DFT results

| Crystal | Symmetry | System | Method | Remark | Highest phonon wavenumber at q = 0 (without LO–TO splitting) [cm^-1] | experiment |
|---|---|---|---|---|---|---|
| hcp Sn | - | - | r²SCAN | without LO-TO splitting | 91 | Sn (β-Sn, I41/amd): highest zone-centre phonon 126.6 cm⁻¹ (Γ5 mode, zero-pressure value of fit to pressure data, Raman spectroscopy) |
| RbLi2Sb | Fm-3m | - | MACE-MPA-0 (machine-learned potential) | without LO-TO splitting | 222 | - |
| CuCd2GaS4 (copper cadmium gallium sulfide) | #121 | - | GGA-PBE | without LO-TO splitting | 306 | - |
| Zr3HfO8 (zirconium hafnium oxide) | #115 | biaxially strained by +0.75% in the (001) plane | MACE-MPA-0 (machine-learned potential) | without LO-TO splitting | 652 | - |